Simulation summary

Q: What does r²SCAN+rVV10 give for a gain peak (mostly the antisymmetric C-H stretch of CH3 bonded to Si; the higher in wavenumber of 2 such) in the infrared difference spectrum (after less before, reacting groups only, field normal to the surface, 20 cm-1 line width) of the step O-H* + SiMe3Cl → O-SiMe2Cl* + CH4 on α-cristobalite SiO2(101) with 4.9 single silanols per nm² (1.6 nm² cell) (remark: such values missed their lab check in r2SCAN+rVV10; the product may have lower forms)?
A: The harmonic frequency is 3120 cm^-1.

Task: estimate the r²SCAN+rVV10 result for a gain peak (mostly the symmetric B-H stretch of BH2 bonded to Ge and Si) in the infrared difference spectrum (after less before, reacting groups only, field normal to the surface, 20 cm-1 line width) of the step BH3(g) + H* → BH2* + H2(g) (at a surface Ge atom next to Si) on hydrogen-terminated Si(001) 2×1 surface (in-plane cell area of 2.4 nm²) (remark: the product may have lower forms).
Answer: harmonic frequency 2542 cm^-1